Calculated properties

amorphous indium-zinc oxide (1:2 In:Zn), O atom (bonded to 4 Zn; 3.73 Å from the defect) at an O vacancy (charge 0; the missing O was bonded to 1 In and 3 Zn; nearest metals In at 1.3 Å, Zn at 1.7 Å, Zn at 2.4 Å, Zn at 2.6 Å and Zn at 3.5 Å) by r²SCAN (remark: such values missed their lab check; a learned potential made the glass) → quadrupole coupling C_Q of ¹⁷O 3.16 MHz, field-gradient asymmetry η 0.43